Simulation summary

crystal & space group & functional & net magnetic moment μ [μB/atom] \\
\hline
La2TeI2 & P-3m1 & r2SCAN+rVV10 & 0.0 \\